Computed values

1. Rb2HfO3 (Cmcm), (110) surface: r²SCAN γ_surf 0.39 J/m²